{"compound": "C40 CrSi2", "system": "(0001) surface plane, 8.4 Å thick film", "method": "DFT (PBEsol)", "calculated band gap [eV]": 0.00, "measured": "bulk CrSi2 (C40 hexagonal, P6222): band gap = 0.35 eV (indirect)"}
{"compound": "Ca5 Si3", "space_group": "#69", "system": "Al_Si center (8-fold site), 1 out of 12", "method": "DFT (PBE)", "remark": "doubtful: it includes the strain energy of another functional's geometry", "substitution energy [eV]": 0.82}